crystal & symmetry & case & functional & energy of the first plasmon for the polarisation of highest conductivity or averaged over polarisations [eV] \\
\hline
barium tantalum oxide (Ba$_{3}$Ta$_{4}$O$_{12}$) & Im$\bar{3}$m & wavelength: 633, thickness: 10 & PBEsol, for the best-conducting or the mean polarisation & 1.80 \\